Computed values

| formula | symmetry | theory | volume-normalized absorption cross section of a small nanosphere in water (400–700 nm) [μm²/μm³] | volume-normalized absorption cross section of a small nanosphere in water (700–1350 nm) [μm²/μm³] |
|---|---|---|---|---|
| AlBa₃InSi₂ | Imm2 | r2SCAN | 12 | 4.7 |
| Au₂Ca₈Mg | C2/m | r2SCAN | 59 | 5.4 |
| LuCd2 | P6/mmm | r2SCAN | 22 | 5.9 |
| GaHf₂N | P6₃/mmc | r2SCAN | 12 | 5.4 |
| La₃S₂Sb | Immm | r2SCAN+rVV10 | 14 | 22 |
| CuSi₂Ti₂ | C2/m | r2SCAN | 14 | 5.3 |
| Ba₂PtSn | P2₁/m | r2SCAN | 17 | 5.4 |
| AlNiPdZr | P6₃mc | r2SCAN | 12 | 8.2 |
| BiS₄Sr₂ | Pbam | r2SCAN+rVV10 | 3.9 | 9.8 |
| Cu₈Ga₂Si | C2/m | r2SCAN | 21 | 2.7 |
| Hf₃RuZn₂ | P4/mmm | r2SCAN | 13 | 3.4 |
| Zn₅Zr₃ | Cmcm | r2SCAN | 19 | 5.2 |
| Pd₂PtRh | P4/mmm | r2SCAN | 11 | 2.4 |
| PbTe₃ | Im3̄m | r2SCAN+rVV10 | 9.1 | 6.8 |
| IrNTa₃ | Cmcm | r2SCAN | 12 | 4.3 |
| Au₂GeMg₄ | R3̄m | r2SCAN | 11 | 3.5 |
| InSc₂ | P6̄2m | r2SCAN | 21 | 5.4 |
| Hf₂IrRh | Cmcm | r2SCAN | 14 | 4.4 |
| Nb₂PtV₃ | P6₃/mmc | r2SCAN | 11 | 3.5 |
| NbVFe4 | F-43m | r2SCAN | 12 | 3.4 |
| HfMg₄Pt₅ | P4/mmm | r2SCAN | 25 | 3.3 |
| BC₂La₂ | C2/m | r2SCAN | 12 | 17 |
| Ca3Au2Ge3 | Cmcm | r2SCAN | 14 | 7.2 |
| AuSn5 | Cmmm | r2SCAN | 5.5 | 1.4 |
| Lu₅Si₃ | P6₃/mcm | r2SCAN | 14 | 4.7 |
| CaCrGe₃ | P6₃/mmc | r2SCAN | 8.7 | 1.9 |
| Pd₂Te₃Zr | P2₁/m | r2SCAN+rVV10 | 11 | 11 |
| Ta4NbW3 | Pmmm | r2SCAN | 14 | 4.9 |
| SrRh4Sn2 | P42/mnm | r2SCAN | 14 | 4.0 |
| BaCrS₂ | P4/nmm | r2SCAN | 5.7 | 8.4 |
| B₂MgRh₅Sc₂ | P4/mbm | r2SCAN | 15 | 5.8 |
| Au₃LaSn | Cmcm | r2SCAN | 22 | 4.6 |